First-principles data

Crystal; Symmetry; Method; net magnetic moment μ [μ_B/atom]
orthorhombic CoHfSi2; No. 71; GGA-PBE; 0.00